With AM05, we obtain for LaTaN$_{2}$O (Fmmm) (relaxed from C2/m) an energy difference ΔE with respect to the Fmmm phase of 0.000 meV per atom.